Simulation summary

Compound	System	Functional	Largest Cl–Ta–F bond angle [degrees]	min ∠F-Ta-F [degrees]	Largest F–Ta–F bond angle [degrees]
gaseous TaF3Cl2⁺	doublet, cation of: dichlorotrifluorotantalum	ωB97X-D3(BJ)	152	100	112